DFT results

crystal  case  functional  remark  quadrupole coupling C_Q of ⁷¹Ga [MHz]  field-gradient asymmetry η
amorphous InGaZnO4 with a low mass density of 5.24 g cm⁻³  Ga atom (bonded to 4 O; 1.92 Å from the defect) at an O vacancy (charge +2; the missing O was bonded to 1 In, 2 Ga and 1 Zn; nearest metals Ga at 1.9 Å, Ga at 2.0 Å, Zn at 2.1 Å, In at 2.5 Å and Zn at 3.7 Å)  r2SCAN  such values missed their lab check; a learned potential made the glass; includes a lasting rearrangement of the glass  11.4  0.68